r2SCAN predicts that Fe2AgGa3 (space group P4/mmm) (spin polarization neglected) has a calculated bandgap energy of 0.00 eV.
PBEsol gives In2GaN3 (space group P-4m2) a minimum optical phonon frequency ω_min at the Γ point (imaginary modes negative) of 72.64 cm^-1.
OFR2 gives Zr2Ti3Cr (space group R-3m) (remark: doubtful: it includes the strain energy of another functional's geometry) an E_f of 0.05 eV atom⁻¹.
r2SCAN gives Sr2CaMgCl8 (space group Cmmm) (-1% biaxial strain in the (100) plane) an atomic volume of 28.6 Å³/atom.
SevenNet-l3i5 (machine-learned potential) gives ordered TaPdAl0.5In0.5 (space group P-4m2) an atomic volume of 19.2 Å³/atom.
r2SCAN predicts that ordered Mg0.125Cd0.5Zn0.375S (space group P3m1) (-1.6% axial strain in the [0001] direction) has a unit-cell parameter a of 4.017 Å, a lattice parameter c of 25.97 Å, a density of 4.239 g/cm³, an average nearest-neighbour interatomic distance of 2.411 Å, a min. Mg–1NN distance of 2.430 Å and a distance from magnesium to the furthest atom in its first coordination sphere of 2.434 Å.
r2SCAN predicts that CaAs4 (space group P21/c) has an average distance from the As site to its first coordination shell of 2.440 Å.
GW (G0W0@r2SCAN) gives AuCl3 (auric chloride) (space group P21/c) (at 8 GPa) a calculated bandgap energy of 2.49 eV.
r2SCAN gives Mn2B2Si (space group Cmmm) a density of electronic states g(E) within roughly 0.2 eV on either side of the Fermi level of 0.381 states/eV per atom.
PBEsol gives K3MoSe4 (space group I-43m) a net magnetization of 0.10 μ_B/atom.
r2SCAN gives ordered Ta0.5Nb0.5NiSi (space group Pmn21) (at 8 GPa) a unit-cell parameter a of 3.632 Å, a lattice parameter b of 6.128 Å, a lattice parameter c of 6.951 Å, a density of 9.606 g/cm³, an average nearest-neighbour interatomic distance of 2.371 Å and a min. Si–1NN distance of 2.254 Å.
r2SCAN gives YZnIn (space group P-62m) an E_f of -0.51 eV atom⁻¹.
r2SCAN predicts that Al (aluminium) (space group R-3m) has a density of electronic states g(E) within roughly 0.4 eV on either side of the Fermi level of 0.211 states/eV per atom.
PBEsol+DMFT predicts that Zr4NbC3N2 (space group R-3m) has a largest persistent d-electron local moment in the paramagnet of 0.000 Bohr magnetons, a max. d-shell μ_inst of 1.659 Bohr magnetons and a quasiparticle mass enhancement of 1.018.
PET-OMat-S (machine-learned potential) gives SnPb2STe2 (space group P-3m1) a single-crystal elastic constant C44 of 35.63 GPa, an isotropic Poisson ratio (VRH) of 0.285, a vL (polycrystal) of 3.118 km s⁻¹, a vt (polycrystal) of 1.709 km s⁻¹ and an elastic-constant Debye temperature TD of 179.3 K.
MACE-MPA-0 (machine-learned potential) predicts that AlCo3Ag (space group R3m) has a GH of 61.60 GPa, a Hill Young's modulus EH of 161.7 GPa, a single-crystal elastic constant C11 of 257.0 GPa, a single-crystal elastic constant C12 of 112.6 GPa, a single-crystal elastic constant C13 of 74.29 GPa and a single-crystal elastic constant C33 of 256.9 GPa.
PBEsol gives Mo2Ru3IrCo2 (space group Pmm2) an atomic volume of 13.0 Å³/atom.
HSE06 predicts that BaZrSn2O7 (space group C2) has a calculated bandgap energy of 4.15 eV.
r2SCAN gives Sc2In2Sb3F3 (space group C2) a calculated bandgap energy of 0.00 eV.
PBEsol predicts that V2CoIrSi2 (space group P-4m2) (+1% axial strain in the [110] direction) has an atomic volume of 14.3 Å³/atom.
PBEsol gives LaHgGa (space group P63/mmc) an atomic volume of 24.4 Å³/atom.
PBEsol gives 4H-germanium a bulk modulus K of 66 GPa. Experiment gives Ge (Fd-3m) a bulk modulus of 77 GPa (experimental reference value).
PBEsol+DMFT predicts that Fe2P2O7 (iron(II) diphosphate) (space group C2/m) (-0.5% axial strain in the [010] direction) has a largest persistent d-electron local moment in the paramagnet of 3.875 Bohr magnetons and a max. d-shell μ_inst of 3.892 Bohr magnetons.
r2SCAN gives Rb2InBiBr6 (space group R3) an E_f of -1.42 eV atom⁻¹.